Calculated properties

We ran GGA-PBEsol on a Mn1 Ni2 Zn1(110) slab (Fm-3m) (t_film = 8.0 Å) (remark: doubtful) and found that its spin polarization P close to the Fermi level is -26.20 %.
We ran r²SCAN on Fe2 O9 Sr3 Ti1 (P-3m1) (remark: doubtful) and found that its spin polarization P close to the Fermi level is 60.63 %.
When a neutral vacant yttrium site (VY) in Fe1 Ga12 Y4 (Im-3m) (supercell of 34 atoms) is calculated with HSE, the spin polarization P close to the Fermi level is -9.36 % and the largest local spin magnetic moment μ_spin is 2.826 μ_B.
We ran GGA-PBEsol on a L12 MnPd3(111) slab (Pm-3m) (t_film = 11.1 Å) and found that its spin polarization P close to the Fermi level is -14.79 % and its largest local spin magnetic moment μ_spin is 4.096 μ_B.